Simulation summary

compound; symmetry; system; functional; remark; result
tetragonal Na2HCl; P4/mmm; -; SCAN; -; optical transition energy (median) 8.238 eV
rhombohedral ZnAg2La4Mg; R-3m; -; PBEsol; -; density of states N(E) averaged over approximately EF ± 0.2 eV 1.119 states/eV per atom
hexagonal tungsten(IV) selenide (WSe2); P-6m2; +3% (0001) biaxial strain; r2SCAN+D3(BJ); -; CBM effective mass 0.44 m0
Mg2YBiO6; R3; -; DD-r2SCANH; -; calculated band gap 4.42 eV
CaRhInSn; Cmc21; at 2 GPa; r2SCAN; -; volume per atom 21.6 Å³/atom
orthorhombic Sn2GaAu2; Cmc2_1; -; PBEsol; -; bulk modulus B0 72 GPa
tetragonal SnRh2Np2; P4/mbm; +3% axial strain in the [001] direction; PBEsol; -; volume per atom 19.9 Å³/atom
orthorhombic lead ferrotantalate (Pb2FeTaO6); Pmm2; -; mBEEF; "not the ground state; doubtful: it includes the strain energy of another functional's geometry"; formation energy -1.94 eV/atom
rhombohedral LaFBr2; R3m; -; rev-vdW-DF2; -; formation energy -3.00 eV/atom
rhombohedral Al2SnNi4Y; R-3m; -; vdW-DF2; -; volume per atom 17.2 Å³/atom
wurtzite BeO; P63mc; -3.6% uniaxial strain along [1-100], other dimensions held; HSE06; -; "average nearest-neighbor distance 1.608 Å; d_min(Be–first shell) 1.608 Å; maximum distance from Be to its first-shell neighbors 1.639 Å"
Nb3S5Se; P3m1; on the lattice of Re3S5Se; HSE06+D3(BJ); -; density of states N(E) averaged over approximately EF ± 0.2 eV 0.589 states/eV per atom